Calculated properties

MgInGa4 in Immm by r²SCAN → mean atomic volume 20 Å³/atom